Computed values

Crystal  Case  Functional  Remark  Thermodynamic threshold energy at 0 K [eV]
gas-phase dissociative ionization e⁻ + MeSO3H → CH2SO2OH + H⁺ + 2 e⁻  parent molecule: methanesulfonic acid  ωB97M-V//ωB97X-D3(BJ)  not checked against measurements  17.91
the gas-phase ion-pair formation e⁻ + FeI2(CO)2 → FeI(CO)2⁺ + I⁻ + e⁻  -  r2SCAN-D4//ωB97X-D3(BJ)  not checked against measurements; a ground state's spin is unsure  7.02
gas-phase dissociative electron attachment e⁻ + tBuNH2 → NHtBu⁻ + H  parent molecule: tert-butylamine  B2GP-PLYP-D3(BJ)//ωB97X-D3(BJ)  not checked against measurements  3.46
dissociative electron capture by OsH yielding Os⁻ + H in the gas phase  -  r2SCAN-D4//ωB97X-D3(BJ)  not checked against measurements  1.60
gas-phase dissociative electron attachment e⁻ + IrCp(CO)(N2) → IrCp(N2)⁻ + CO  -  PBE0-D3(BJ)//ωB97X-D3(BJ)  not checked against measurements  1.69
the gas-phase dissociative electron attachment e⁻ + PH2(NEt2) → PH(NEt2) + H⁻  -  ωB97M-V//ωB97X-D3(BJ)  not checked against measurements  2.34
dissociative electron ionisation of an isolated InCl3(CO) molecule giving neutral InCl2(CO), Cl⁺ and 2 outgoing electrons  -  ωB97M-V//ωB97X-D3(BJ)  not checked against measurements  16.83
SiH3 + rearranged NSi2H6⁺ + 2e⁻ channel in the electron ionization of gas-phase SiH3(NSi2H6)  -  r2SCAN-D4//ωB97X-D3(BJ)  not checked against measurements  10.31
gas-phase dissociative ionization e⁻ + (SiMe2OMe)2O → (CH3)2SiOSi(CH3)2OCH3⁺ (rearranged) + OCH3 + 2 e⁻  parent molecule: 1,3-dimethoxytetramethyldisiloxane  ωB97M-V//ωB97X-D3(BJ)  not checked against measurements  9.90
gas-phase electron-impact dissociative ionization Mo(CO)3(PH3) + e⁻ → PH3⁺ + Mo(CO)3 + 2e⁻  -  PBE0-D3(BJ)//ωB97X-D3(BJ)  not checked against measurements  11.06
ReS⁻ + S dissociation channel of electron attachment to an isolated ReS2 molecule  -  PBE0-D3(BJ)//ωB97X-D3(BJ)  not checked against measurements  3.12
dissociative electron ionisation of an isolated RuOBr molecule giving neutral RuBr, O⁺ and 2 outgoing electrons  -  ωB97M-V//ωB97X-D3(BJ)  not checked against measurements; a ground state's spin is unsure  18.10
gas-phase ion-pair formation e⁻ + GaMe2(OiPr) → GaMe2⁺ + OiPr⁻ + e⁻  -  CCSD(T)//ωB97X-D3(BJ)  not checked against measurements  8.44
dissociative electron ionisation of an isolated CoBr(CO)2 molecule giving neutral Co(CO)2, Br⁺ and 2 outgoing electrons  -  CCSD(T)//ωB97X-D3(BJ)  not checked against measurements  14.80
gas-phase dissociative electron attachment e⁻ + SnH3Et → SnH2Et + H⁻  -  PBE0-D3(BJ)//ωB97X-D3(BJ)  not checked against measurements  2.51
gas-phase DEA channel Ge(SiH3)2 + e⁻ → Ge(SiH3)⁻ + SiH3  -  PBE0-D3(BJ)//ωB97X-D3(BJ)  not checked against measurements  0.78